First-principles data

DFT-r2SCAN predicts that NbRu2Zn in Fm-3m has a heat of formation of -0.3 eV/atom.

SevenNet-l3i5 (machine-learned potential) predicts that InGa2Al2P5 in C222 has a heat of formation of -0.5 eV/atom.

DFT-PBEsol gives CdHgZn₂Te₄ in Cm (+1% (001) biaxial strain) a mean atomic volume of 31 Å^3/atom.

DFT-PBEsol predicts that Al₂Ti₂O₇ in C2/c (+1.5% [001] uniaxial strain) has an electron effective mass of 2.49 mₑ.

optB86b-vdW predicts that NaInMoF6 in P312 (on the lattice of NaInTiF6) has a computed band gap of 0.0 eV.

SevenNet-0 (machine-learned potential) gives Fe₆Pt₅Ni in Immm an incompressibility of 131 GPa.

GW (G₀W₀@PBEsol) gives Ba₂GaNbO₆ in P4/mmm a computed band gap of 2.3 eV.

PET-OMat-S (machine-learned potential) gives Ti2WCN2 in I4mm (at 8 GPa) a mean atomic volume of 10 Å^3/atom.

DFT-r2SCAN predicts that In₂PAs in Pm (+2.4% (001) biaxial strain, out-of-plane dimension fixed) has an average nearest-neighbour interatomic distance of 2.611 Å, a shortest P nearest-neighbour distance of 2.586 Å and a longest center-to-vertex distance in the P coordination polyhedron of 2.623 Å.

DFT-r2SCAN predicts that Hf₃TiCr₂Si₄ in Amm2 (+1% [100] uniaxial strain) has an a-axis lattice constant of 3.791 Å, a unit-cell edge length b of 9.137 Å, a lattice constant c of 8.963 Å, a D_calc of 8.554 g/cc, an average nearest-neighbour interatomic distance of 2.482 Å and a shortest Ti nearest-neighbour distance of 2.531 Å.

DFT-PBEsol gives CoPtNi₃Al₅ in I4mm (-1.5% (001) biaxial strain) a density of electronic states g(E) within roughly 0.4 eV on either side of the Fermi level of 0.488 states/eV per atom, an energy relative to the unstrained structure of 2.376 meV atom⁻¹ and a mean biaxial stress (tension positive) of -2.120 GPa.

PET-MAD-S 1.6 (machine-learned potential) gives TaTi₃C₄ in Pm-3m (remark: without LO-TO splitting) a top zone-centre optical mode of 588 cm^-1.